* Hf3Zr2Se10 (C2/m), sheet, 2 layers: MACE-MPA-0+D3(BJ) (machine-learned potential) cleavage energy 0.46 J m⁻²
* SrPd2Si2 (strontium palladium silicide) (I4/mmm), (100) slab, d_slab = 10.7 Å: DFT-PBEsol work function 3.83 eV
* In4Al2P2SbAs3 (Pm): PET-OMAD-S (machine-learned potential) longitudinal sound speed in the polycrystalline material 4.353 km/s, shear sound speed (polycrystalline) 2.308 km/s, θ_D from the mean sound velocity 258.1 K
* ZrTiIr intermetallic (C2/m), Hf dopant on a Zr site (Hf_Zr), 1 of 12 replaced: MACE-MPA-0 (machine-learned potential) substitution energy -0.09 eV
* Ag2ZnIn2S5 (silver zinc indium sulfide) (Cm), (010) slab, d_slab = 6.0 Å: hybrid DFT (HSE06) calculated band gap 0.80 eV
* YPdAs (P63mc): SevenNet-0 (machine-learned potential) (remark: without LO-TO splitting) highest Γ-point phonon frequency 183 cm⁻¹
* MgCd3SeSTe2 (Cm): DFT (r2SCAN) compression modulus 47 GPa
* Nb6AsPS12 (Pm): DFT-PBEsol cell volume per atom 17.5 Å^3/atom
* Y4Pd3Cu (Pmm2): DFT-PBEsol near-Fermi-level density of states (DOS, window half-width ≈ 0.4 eV) 0.674 states/eV per atom
* Sc3AuO6 (scandium gold oxide) (P-1), (100) slab, d_slab = 12.7 Å: hybrid DFT (HSE06) calculated band gap 3.68 eV
* PdNiGa intermetallic (P4/nmm), Zn dopant on a Pd site (Zn_Pd), 1 of 8 replaced: DFT (r2SCAN) a 3.554 Å, cell length c 6.378 Å, average of the 13 shortest interatomic distances from the doping site 2.836 Å, relative change in volume per atom 0.470 %
* V4NiGa intermetallic (Cmmm), (010) slab, d_slab = 18.6 Å: DFT (r2SCAN) near-Fermi-level density of states (DOS, window half-width ≈ 0.2 eV) 0.927 states/eV per atom
* CdP2 (Pna21), Ni substituting for P (site 2 of 2), 1 in 16: DFT (r2SCAN) substitution energy 1.95 eV
* InAl3As2Sb2 (R3m): MACE-MPA-0+D3(BJ) (machine-learned potential) G_VRH 24.96 GPa, isotropic Young's modulus in the Voigt–Reuss–Hill (VRH) scheme 66.07 GPa, elastic stiffness coefficient c11 102.3 GPa, elastic stiffness coefficient c12 44.64 GPa, elastic stiffness coefficient c13 39.54 GPa, elastic stiffness coefficient c33 110.0 GPa
* Ca2RhAl3 (P63/mmc): DFT (r2SCAN) cell volume per atom 19.7 Å^3/atom
* Zr3AlS (zirconium aluminum sulfide) (Cmcm): DFT-PBEsol near-Fermi-level density of states (DOS, window half-width ≈ 0.4 eV) 0.711 states/eV per atom
* Mg5Pd4Sn (P4/mmm), (110) surface, 6.6 Å film: DFT (r2SCAN) work function 4.10 eV
* TiAuAl intermetallic (P63/mmc), (11-20) slab, d_slab = 8.8 Å: DFT (LDA) (remark: doubtful: it includes the strain energy of another functional's geometry) surface energy σ 1.95 J m⁻²
* Sb4SSeTe4, neutral Te-site vacancy (V_Te) (site 1 of 4) in a sheet, calculated in a cell of 20 atoms: hybrid DFT (HSE06) (remark: doubtful) E_vac − E_VBM 4.62 eV
* In2SeS (Pmn21), (110) slab, d_slab = 7.6 Å: HISS+SOC CBM depth below vacuum 4.60 eV
* KScSe2 (potassium scandium selenide) (R-3m), (11-20) slab, d_slab = 3.9 Å: DFT (r2SCAN) CBM depth below vacuum 2.62 eV
* Sr2MnO3F (P4/nmm), (100) slab, d_slab = 5.7 Å: DFT (r2SCAN) (remark: not the ground state) calculated band gap 0.00 eV
* Pb3GeSi14C2 (Pm): DFT (r2SCAN) formation energy referenced to the R3m phases of Ge2Si7C and Pb2Si7C 28.40 meV per atom
* SnSSe (P63mc), two-dimensional (2D) nanosheet, thickness of 3 layers: rev-vdW-DF2 (remark: doubtful) E_vac − E_VBM 6.52 eV
* In4Ga4N7As (Pm), Cd substituting for Ga (site 2 of 4), 25% Cd: hybrid DFT (HSE06) near-Fermi-level density of states (DOS, window half-width ≈ 0.4 eV) 0.081 states/eV per atom
* Sn2PtS5Se, two-dimensional (2D) nanosheet: DFT (LDA) (remark: doubtful) CBM depth below vacuum 4.99 eV
* Hf3Zn2In (P4/mmm): DFT-PBEsol near-Fermi-level density of states (DOS, window half-width ≈ 0.4 eV) 0.761 states/eV per atom, G_VRH 53.05 GPa, isotropic Young's modulus in the Voigt–Reuss–Hill (VRH) scheme 138.0 GPa, elastic stiffness coefficient c11 165.6 GPa, elastic stiffness coefficient c12 92.26 GPa, elastic stiffness coefficient c13 89.95 GPa
* Sc5PBi2As2 (Imm2): GAM near-Fermi-level density of states (DOS, window half-width ≈ 0.4 eV) 0.251 states/eV per atom
* Mo2Se3Te, neutral Se on the Te site (Se_Te) in a sheet, 36-site supercell, all Δμ = 0 relative to the elemental phases: r2SCAN+D3(BJ)-ATM formation energy E_f -0.77 eV
* BaRhBiO6 (barium rhodium bismuth oxide) (P312), (11-20) slab, d_slab = 5.4 Å: BEEF-vdW net magnetic moment μ 0.00 μB/atom
* PtPdTe2Se2 (P21/c), (010) surface, 16.3 Å film: DFT (LDA) work function 5.16 eV
* MgZnSe2 (magnesium zinc selenide) (Cmmm): PET-OMAD-S (machine-learned potential) cell volume per atom 25.5 Å^3/atom